Calculated properties

| Compound | Symmetry | Theory | 3d orbital population per Zn atom (occupied states) | Centre of gravity of the occupied Zn 3d states with respect to the Fermi energy [eV] |
|---|---|---|---|---|
| La6RuZn2 | Amm2 | DFT (r2SCAN) | 9.9 | -7.05 |